| crystal | space group | functional | result |
|---|---|---|---|
| hexagonal molybdic anhydride | No. 176 | G0W0 with the Bethe-Salpeter equation (from r2SCAN) | energy of the lowest-lying direct excitonic state at the G₀W₀+BSE level 3.43 eV; calculated E_b of the optical-gap exciton 1.66 eV |
| monoclinic niobium dioxide fluoride | No. 9 | r²SCAN | ΔE_f -3.1 eV per atom |